[PBEsol] Ag2TaNbO6 (C2): E_form = -1.97 eV per atom
[r²SCAN+rVV10] ordered AlSe0.5S0.5 (No. 160): E_form = -0.93 eV per atom
[LDA] La2ScMo (No. 25) (remark: doubtful): average Fermi velocity = 2.508 10⁵ m/s
[PBEsol] ilmenite ZnSnO3: hole effective mass (harmonic mean over directions) = 2.833 m0